First-principles data

Compound & Case & Theory & Remark & Computed bandgap [eV] \\
\hline
spinel V$_2$MgO$_4$ & (001) biaxial strain, ε = +1% & optB88-vdW & not the ground state & 0.00 \\